We ran r²SCAN+rVV10 on K3La3TiS8 (#166) and found that its electron band mass is 1.80 mₑ.
We ran r2SCAN on ErCr2Si2 (#139) and found that its avg. Bader charge (Er) is 1.59 e, its avg. Bader charge (Cr) is 0.44 e and its avg. Bader charge (Si) is -1.23 e.
We ran r2SCAN on La2Rh2Ga (#64) and found that its unscreened Drude plasma frequency ħω_p is 3.18 eV, its smallest principal Drude plasma energy ħω_p is 2.72 eV, its energy of the lowest-lying plasmon is 12.04 eV, its solar-weighted absorptance of an optically thick sample is 44 %, its visible light transmittance of a 10 nm film is 22 % and its width of the hyperbolic region is 0.00 eV.
When Th2CH2 (#164) is calculated with r2SCAN, the main component Vzz of the EFG tensor at H is 0.00 ×10²¹ V/m².
We ran r²SCAN+U on Sr3CaMn2FeO10 (#107) and found that its Mn 3d orbital occupancy per atom is 4.8, its mean energy of the filled manganese 3d states measured from the Fermi level is -4.46 eV, its Fe 3d orbital occupancy per atom is 5.6, its mean energy of the filled iron 3d states measured from the Fermi level is -6.06 eV, its O 2p orbital occupancy per atom is 5.1 and its mean energy of the filled oxygen 2p states measured from the Fermi level is -2.71 eV.
We ran r2SCAN on V2CoPd6 (#69) and found that its V magnetic moment is 1.55 μ_B and its Co magnetic moment is -2.03 μ_B.
When C2H2CuN3 (#2) is calculated with r²SCAN+rVV10, the hole effective mass at 22° from [1−11] is 2.2 mₑ and the hole effective mass at 22° from [1−1−1] is 2.4 mₑ.
We ran r2SCAN on SrNb(PO4)2 (#12) and found that its main component Vzz of the EFG tensor at Sr is -7.06 ×10²¹ V/m², its asymmetry parameter η of the Sr EFG tensor is 0.57, its absolute value of eQV_zz/h at the strontium nucleus is 52.1 MHz, its highest nuclear quadrupole resonance frequency of strontium is 8.45 MHz, its main component Vzz of the EFG tensor at Nb is -9.50 ×10²¹ V/m² and its asymmetry parameter η of the Nb EFG tensor is 0.53.
When K2AgPu2S6 (C2/m) is calculated with HSE06, the calculated smallest valence-to-conduction band separation at the same k-point is 0.78 eV.
We ran r2SCAN on CuAu6 (#166) and found that its real part of the dielectric function at 633 nm is -12 and its imaginary relative permittivity (2nk) at 633 nm is 5.2.
We ran r2SCAN on Ni2CuB2 (#127) and found that its real part of the dielectric function at 633 nm is 0.72 and its imaginary relative permittivity (2nk) at 633 nm is 14.
We ran r2SCAN on Zr4MoIn3 (P4/mmm) (remark: metallic, and in good metals electrons carry most of the heat) and found that its ratio of bulk to shear moduli (K/G) is 3.06, its vl is 4.41 km/s, its shear-wave speed cs is 2.10 km/s, its average acoustic velocity is 2.37 km/s, its Debye characteristic temperature is 254 K and its glass limit of κ_lat is 0.62 W/(m K).